Computed values

## sapphire (Al$_2$O$_3$), Zr atom occupying an Al lattice site complexed with H at an interstitial site (Zr$_{\mathrm{Al}}$–H$_{\mathrm{i}}$), q = -1, point group C3
PBEsol at r2SCAN's lattice results
d(H–Al) at the defect: 1.705 angstrom